Formula  Case  Method  Remark  Result
free pair of neutral manganese and tin atoms  spin treatment: unrestricted, state: lowest found  scalar-relativistic CCSD(T)  less sure, as one determinant describes the pair poorly; unlike r2SCAN's  number of excess majority-spin electrons at a distance of 1.2 Å 1
free pair of neutral nitrogen and calcium atoms  spin treatment: unrestricted, state: lowest found  scalar-relativistic r²SCAN  -  number of excess majority-spin electrons at a distance of 1.5 Å 1; number of excess majority-spin electrons at a distance of 1.6 Å 1; number of excess majority-spin electrons at a distance of 1.8 Å 1
free pair of neutral technetium and lanthanum atoms  spin treatment: unrestricted, state: lowest found  scalar-relativistic r²SCAN  spin-contaminated, so the true ground state's may differ  number of excess majority-spin electrons at a distance of 0.7 Å 0.00; number of excess majority-spin electrons at a distance of 0.9 Å 0.00
an isolated pair of neutral Rb and Bi atoms  lowest electronic state found, spin-unrestricted  scalar-relativistic r²SCAN  spin-contaminated, so the true ground state's may differ  number of excess majority-spin electrons at a distance of 0.4 Å 0.00
free pair of neutral lithium and chromium atoms  spin treatment: unrestricted, state: lowest found  scalar-relativistic r²SCAN  -  number of excess majority-spin electrons at a distance of 2.2 Å 5
free pair of neutral copper and rhodium atoms  spin treatment: unrestricted, state: lowest found  scalar-relativistic PBE0  unlike r2SCAN's  number of excess majority-spin electrons at a distance of 1.6 Å 2
free pair of neutral calcium and cadmium atoms  spin treatment: unrestricted, state: lowest found  scalar-relativistic r²SCAN  -  number of excess majority-spin electrons at a distance of 0.25 Å 0.00; number of excess majority-spin electrons at a distance of 0.3 Å 0.00; number of excess majority-spin electrons at a distance of 0.35 Å 0.00; number of excess majority-spin electrons at a distance of 0.4 Å 0.00; number of excess majority-spin electrons at a distance of 0.45 Å 0.00; number of excess majority-spin electrons at a distance of 0.5 Å 4
free pair of neutral hafnium and lead atoms  spin treatment: unrestricted, state: lowest found  scalar-relativistic r²SCAN  -  number of excess majority-spin electrons at a distance of 2 Å 0.00; number of excess majority-spin electrons at a distance of 2.2 Å 0.00; number of excess majority-spin electrons at a distance of 2.4 Å 0.00
free pair of neutral aluminum and rhodium atoms  spin treatment: unrestricted, state: lowest found  scalar-relativistic r²SCAN  -  number of excess majority-spin electrons at a distance of 1.8 Å 0.00; number of excess majority-spin electrons at a distance of 2 Å 0.00
system of two uncharged Sc atoms in free space  spin treatment: unrestricted, state: lowest found  scalar-relativistic Hartree-Fock  unlike r2SCAN's  number of excess majority-spin electrons at a distance of 0.35 Å 2; number of excess majority-spin electrons at a distance of 0.9 Å 2; number of excess majority-spin electrons at a distance of 2 Å 0.00; number of excess majority-spin electrons at a distance of 2.2 Å 2
an isolated pair of neutral Se and Pb atoms  lowest electronic state found, spin-unrestricted  scalar-relativistic r²SCAN  -  number of excess majority-spin electrons at a distance of 1.5 Å 0.00; number of excess majority-spin electrons at a distance of 1.6 Å 0.00; number of excess majority-spin electrons at a distance of 1.8 Å 0.00; number of excess majority-spin electrons at a distance of 2 Å 0.00; number of excess majority-spin electrons at a distance of 2.2 Å 0.00
an isolated pair of neutral Na and Lu atoms  lowest electronic state found, spin-unrestricted  scalar-relativistic MP2  unlike r2SCAN's  number of excess majority-spin electrons at a distance of 0.8 Å 2; number of excess majority-spin electrons at a distance of 0.9 Å 2; number of excess majority-spin electrons at a distance of 1 Å 2; number of excess majority-spin electrons at a distance of 1.3 Å 2; number of excess majority-spin electrons at a distance of 3 Å 0.00
free pair of neutral boron and aluminum atoms  spin treatment: unrestricted, state: lowest found  scalar-relativistic ωB97M-V  unlike r2SCAN's  number of excess majority-spin electrons at a distance of 0.7 Å 0.00; number of excess majority-spin electrons at a distance of 0.8 Å 0.00; number of excess majority-spin electrons at a distance of 0.9 Å 0.00; number of excess majority-spin electrons at a distance of 1 Å 0.00
system of two uncharged Co atoms in free space  spin treatment: unrestricted, state: lowest found  scalar-relativistic LDA  unlike r2SCAN's  number of excess majority-spin electrons at a distance of 0.6 Å 2; number of excess majority-spin electrons at a distance of 1.4 Å 2; number of excess majority-spin electrons at a distance of 1.8 Å 4; number of excess majority-spin electrons at a distance of 2 Å 4
an isolated pair of neutral Mg and Mo atoms  lowest electronic state found, spin-unrestricted  scalar-relativistic CCSD(T)  unlike r2SCAN's  number of excess majority-spin electrons at a distance of 1.6 Å 2; number of excess majority-spin electrons at a distance of 2 Å 6
an isolated pair of neutral Mo and Te atoms  lowest electronic state found, spin-unrestricted  scalar-relativistic r²SCAN  -  number of excess majority-spin electrons at a distance of 0.9 Å 0.00; number of excess majority-spin electrons at a distance of 1 Å 2; number of excess majority-spin electrons at a distance of 1.1 Å 2; number of excess majority-spin electrons at a distance of 1.2 Å 0.00; number of excess majority-spin electrons at a distance of 1.3 Å 0.00; number of excess majority-spin electrons at a distance of 1.4 Å 2
free pair of neutral rhodium and silver atoms  spin treatment: unrestricted, state: lowest found  scalar-relativistic r²SCAN  spin-contaminated, so the true ground state's may differ  number of excess majority-spin electrons at a distance of 0.6 Å 0.00; number of excess majority-spin electrons at a distance of 1.2 Å 2
free pair of neutral boron and argon atoms  spin treatment: unrestricted, state: lowest found  scalar-relativistic CCSD(T)  unlike r2SCAN's  number of excess majority-spin electrons at a distance of 0.7 Å 1
system of two uncharged Ge atoms in free space  spin treatment: unrestricted, state: lowest found  scalar-relativistic r²SCAN  -  number of excess majority-spin electrons at a distance of 0.25 Å 2; number of excess majority-spin electrons at a distance of 0.3 Å 0.00; number of excess majority-spin electrons at a distance of 0.35 Å 0.00; number of excess majority-spin electrons at a distance of 0.4 Å 0.00; number of excess majority-spin electrons at a distance of 0.45 Å 4; number of excess majority-spin electrons at a distance of 0.5 Å 2
free pair of neutral iron and rhenium atoms  spin treatment: unrestricted, state: lowest found  scalar-relativistic r²SCAN  -  number of excess majority-spin electrons at a distance of 0.7 Å 3; number of excess majority-spin electrons at a distance of 0.8 Å 3; number of excess majority-spin electrons at a distance of 0.9 Å 3; number of excess majority-spin electrons at a distance of 1 Å 3; number of excess majority-spin electrons at a distance of 1.1 Å 3; number of excess majority-spin electrons at a distance of 1.2 Å 3
an isolated pair of neutral Al and Ca atoms  lowest electronic state found, spin-unrestricted  scalar-relativistic r²SCAN  -  number of excess majority-spin electrons at a distance of 0.45 Å 1; number of excess majority-spin electrons at a distance of 0.5 Å 1; number of excess majority-spin electrons at a distance of 0.6 Å 1; number of excess majority-spin electrons at a distance of 0.7 Å 1; number of excess majority-spin electrons at a distance of 0.8 Å 1; number of excess majority-spin electrons at a distance of 0.9 Å 3
an isolated pair of neutral Sr and Cd atoms  lowest electronic state found, spin-unrestricted  scalar-relativistic ωB97M-V  unlike r2SCAN's  number of excess majority-spin electrons at a distance of 2.4 Å 0.00; number of excess majority-spin electrons at a distance of 2.6 Å 0.00
free pair of neutral cesium and lanthanum atoms  spin treatment: unrestricted, state: lowest found  scalar-relativistic r²SCAN  -  number of excess majority-spin electrons at a distance of 0.45 Å 2; number of excess majority-spin electrons at a distance of 0.5 Å 0.00; number of excess majority-spin electrons at a distance of 0.6 Å 0.00; number of excess majority-spin electrons at a distance of 0.8 Å 4; number of excess majority-spin electrons at a distance of 0.9 Å 2; number of excess majority-spin electrons at a distance of 1 Å 2
an isolated pair of neutral Na and Sb atoms  lowest electronic state found, spin-unrestricted  scalar-relativistic LDA  unlike r2SCAN's  number of excess majority-spin electrons at a distance of 1.6 Å 0.00
free pair of neutral aluminum and bromine atoms  spin treatment: unrestricted, state: lowest found  scalar-relativistic r²SCAN  -  number of excess majority-spin electrons at a distance of 0.2 Å 2; number of excess majority-spin electrons at a distance of 0.25 Å 2; number of excess majority-spin electrons at a distance of 0.3 Å 4; number of excess majority-spin electrons at a distance of 0.35 Å 2; number of excess majority-spin electrons at a distance of 0.4 Å 2; number of excess majority-spin electrons at a distance of 0.6 Å 2
an isolated pair of neutral O and W atoms  lowest electronic state found, spin-unrestricted  scalar-relativistic CCSD(T)  unlike r2SCAN's  number of excess majority-spin electrons at a distance of 1 Å 2; number of excess majority-spin electrons at a distance of 1.1 Å 2; number of excess majority-spin electrons at a distance of 1.2 Å 2; number of excess majority-spin electrons at a distance of 1.3 Å 2; number of excess majority-spin electrons at a distance of 1.4 Å 2; number of excess majority-spin electrons at a distance of 1.5 Å 2
an isolated pair of neutral Ti and Os atoms  lowest electronic state found, spin-unrestricted  scalar-relativistic Hartree-Fock  unlike r2SCAN's  number of excess majority-spin electrons at a distance of 0.3 Å 2; number of excess majority-spin electrons at a distance of 0.35 Å 2
free pair of neutral yttrium and antimony atoms  spin treatment: unrestricted, state: lowest found  scalar-relativistic Hartree-Fock  unlike r2SCAN's  number of excess majority-spin electrons at a distance of 0.3 Å 4; number of excess majority-spin electrons at a distance of 0.45 Å 4; number of excess majority-spin electrons at a distance of 1.8 Å 2
free pair of neutral niobium and osmium atoms  spin treatment: unrestricted, state: lowest found  scalar-relativistic ωB97M-V  unlike r2SCAN's  number of excess majority-spin electrons at a distance of 0.8 Å 1
free pair of neutral barium and iridium atoms  spin treatment: unrestricted, state: lowest found  scalar-relativistic r²SCAN  -  number of excess majority-spin electrons at a distance of 0.4 Å 1; number of excess majority-spin electrons at a distance of 0.45 Å 3; number of excess majority-spin electrons at a distance of 0.5 Å 3; number of excess majority-spin electrons at a distance of 0.6 Å 3; number of excess majority-spin electrons at a distance of 0.7 Å 3; number of excess majority-spin electrons at a distance of 0.8 Å 3
free pair of neutral selenium and palladium atoms  spin treatment: unrestricted, state: lowest found  scalar-relativistic MP2  unlike r2SCAN's  number of excess majority-spin electrons at a distance of 1 Å 0.00
free pair of neutral chromium and indium atoms  spin treatment: unrestricted, state: lowest found  scalar-relativistic r²SCAN  spin-contaminated, so the true ground state's may differ  number of excess majority-spin electrons at a distance of 2 Å 5; number of excess majority-spin electrons at a distance of 2.2 Å 5